First-principles data

According to r2SCAN+rVV10, C18H20CuN2O4 [P-1] has a number of electrons in occupied 2p states per C atom of 2.8, a C 2p-band center vs. VBM (occupied states) of -5.35 eV, a number of electrons in occupied 2p states per O atom of 4.6 and an O 2p-band center vs. VBM (occupied states) of -5.02 eV. At the DFT-r2SCAN level, tetragonal tungsten bronze K2LaO15Ta5 shows a number of electrons in occupied 3p states per K atom of 6.0, a K 3p-band center vs. VBM (occupied states) of -11.53 eV, a number of electrons in occupied 5d states per La atom of 1.1, a La 5d-band center vs. VBM (occupied states) of -2.79 eV, a number of electrons in occupied 4f states per La atom of 0.2 and a La 4f-band center vs. VBM (occupied states) of -1.61 eV. At the DFT-r2SCAN level, CoNiSi2Y [I-4m2] shows a number of electrons in occupied 4d states per Y atom of 2.3, an Y 4d-band center vs. EF (occupied states) of -2.87 eV, a number of electrons in occupied 3d states per Co atom of 7.9, a Co 3d-band center vs. EF (occupied states) of -2.17 eV, a number of electrons in occupied 3d states per Ni atom of 8.9 and a Ni 3d-band center vs. EF (occupied states) of -2.53 eV. At the DFT-r2SCAN level, Au5Ge2Sr4 [P2/m] shows a number of electrons in occupied 5d states per Au atom of 9.8, an Au 5d-band center vs. EF (occupied states) of -4.59 eV, a number of electrons in occupied 4s states per Ge atom of 1.6, a Ge 4s-band center vs. EF (occupied states) of -8.39 eV, a number of electrons in occupied 4p states per Ge atom of 3.4 and a Ge 4p-band center vs. EF (occupied states) of -2.61 eV. According to DFT-r2SCAN, Pd2Sn3Ti3 [P-62m] has a ΔEf of -0.5 eV atom⁻¹. According to r2SCAN+rVV10, BiBr6KMg [P312] has a calculated smallest valence-to-conduction band separation at the same k-point of 3.83 eV and a calculated electronic band gap Eg with SOC included of 2.66 eV. At the DFT-r2SCAN level, LaCu2Zn3 [P6/mmm] shows an average Bader volume of La of 21.9 Å3, an average Bader volume of Cu of 15.2 Å3 and an average Bader volume of Zn of 16.2 Å3. At the DFT-r2SCAN level, Ta4MoIr5 [P4/mmm] shows a L* value of 77, an a* (CIELAB colour) of -2, a yellowness (b*) of -5 and a C* value in CIELAB color space of 6. At the DFT-r2SCAN level, MnAu3 [I4/mmm] shows a ΔEf of -0.2 eV atom⁻¹. According to DFT-r2SCAN, Au4In9Y11 [Cmmm] has a number of electrons in occupied 5p states per In atom of 2.3 and an In 5p-band center vs. EF (occupied states) of -2.28 eV. At the r2SCAN+rVV10 level, HfTe3Ti [P2_1/m] shows a shortest Ti–Te distance of 2.70 Å and a shortest Hf–Te distance of 2.84 Å. At the DFT-r2SCAN level, TaCo5Ga4 [P4/mmm] shows a shortest Co–Ga distance of 2.47 Å and a shortest Ta–Co distance of 2.64 Å. At the DFT-r2SCAN level, Ba3Sr4In4 [Immm] shows an In–In nearest-neighbor distance of 2.82 Å, a shortest Sr–In distance of 3.39 Å and a shortest Ba–In distance of 3.74 Å. According to DFT-r2SCAN, F11Pd2Sr [I4/mcm] has a ħω_p of 0.72 eV, a square root of the mean-square Fermi velocity of 0.62 ×10⁵ m/s, a ρλ of 63.6 ×10⁻¹⁶ Ω m², a minimum plasma energy ħω_p of 0.38 eV, a maximum plasma frequency of 0.85 eV and a resistivity–mean free path product along the best axis of 48.2 ×10⁻¹⁶ Ω m². At the DFT-r2SCAN level, Ga3IrNiRhTi3 [P-6] shows an atomic volume of 14 Å³/atom. According to DFT-r2SCAN, Au6InSc [C2/m] has an unscreened Drude plasma frequency ħω_p of 4.79 eV, a minimum unscreened plasma energy over polarizations of 4.13 eV, a lowest plasmon energy ħω_pl of 10.48 eV, a plasmonic quality factor −ε1/ε2 at 633 nm of 0.46, a solar absorptance at zero transmittance of 34 % and a visible transmittance T_vis at a film thickness of 10 nm of 21 %. According to r2SCAN+U, Mn3NiO24P6Sn2 [P1] has an average Bader volume of Ni of 9.0 Å3, an average Bader volume of Mn of 8.7 Å3, an average Bader volume of Sn of 11.1 Å3, an average Bader volume of P of 2.9 Å3 and an average Bader volume of O of 15.0 Å3. At the r2SCAN shifted to the HSE06 gap with spin–orbit coupling level, AtFK2 [P4/nmm] shows a lowest photon energy with direct absorption coefficient α_dir ≥ 1 μm⁻¹ of 3.75 eV, a calculated absorption edge offset above Eg of 0.06 eV, a lowest photon energy with direct absorption coefficient α_dir ≥ 10 μm⁻¹ of 4.80 eV, a linear absorption coefficient (direct transitions, 589 nm) of 0.00 per μm and an ideal solar cell efficiency for a 0.5 μm thick absorber with direct absorption only of 0.4 %. According to r2SCAN+U, Br6CeCs2Na [Fm-3m] has a calculated smallest valence-to-conduction band separation at the same k-point of 2.12 eV. According to DFT-r2SCAN, Ba2O10Ru3 [C2/m] has a linear pressure coefficient of Eg of -26.9 meV/GPa, a calculated dE_g/d ln V of 1.36 eV, a calculated direct-gap volume deformation potential aV of 1.21 eV, a log-log slope of magnetic moment versus volume of 2.21 and a bulk modulus of elasticity of 50.4 GPa. At the DFT-r2SCAN level, LiSrAl3N4 [P-1] shows a mean Bader charge on lithium atoms of 0.87 e, a mean Bader charge on strontium atoms of 1.49 e, a mean Bader charge on aluminum atoms of 2.47 e and a mean Bader charge on nitrogen atoms of -2.44 e. According to DFT-r2SCAN, Fe10W2Y [Immm] has a magnetic polarization J of 1.52 T and a spin polarization P at the Fermi energy of -8 %. At the DFT-r2SCAN level, C2CuHf4In [P-6m2] shows a spectral position of the reflectivity minimum of 540 nm and a reflectance at the local minimum of the reflection spectrum of 37 %. At the r2SCAN+rVV10 level, ordered SnSe0.5S1.5 [Pm] shows a hole effective mass along the b axis of 0.30 m_0, a mh at 19° to the (100) plane normal of 2.2 m_0 and a hole effective mass at 19 degrees from the crystallographic c direction of 8.5 m_0.